Simulation summary

Tl5I3Br2 (space group C2/m) by r²SCAN -> r2SCAN gap without the coupling 2.30 eV